{"formula": "Ag3In2Sr", "sg": "P6/mmm", "xc": "DFT (PBEsol)", "K0 [GPa]": 64}
{"formula": "RuPdCaSi2", "sg": "I-4m2", "xc": "DFT (PBEsol)", "K0 [GPa]": 131}
{"formula": "AgBa2As", "sg": "R-3m", "xc": "DFT (PBEsol)", "K0 [GPa]": 23}
{"formula": "SnIn2Te5", "sg": "P1", "xc": "DFT (PBEsol)", "K0 [GPa]": 17}